DFT results

formula & symmetry & theory & remark & energy of formation [eV/atom] \\
\hline
Tl$_3$BiSe$_3$ & R3m & PBEsol & - & -0.31 \\
ScPtPdZn & I$\bar{4}$m2 & PBEsol & - & -0.90 \\
Ba$_2$SeH$_2$ & P$\bar{3}$m1 & LDA & - & -1.19 \\
YRu$_2$In$_2$C & P4/mmm & BLYP & doubtful: it includes the strain energy of another functional's geometry & -0.05 \\
Mo$_3$N & P$\bar{6}$m2 & HSE06 & - & 0.01 \\
AuLaO$_2$ & P6$_3$/mmc & LDA & doubtful: it includes the strain energy of another functional's geometry & -1.98 \\
La$_2$In$_3$Sn & Cm & BEEF-vdW & - & -0.52 \\
Ca2Ge4AsP3 & Pm & HSE06 & doubtful: it includes the strain energy of another functional's geometry & -0.43 \\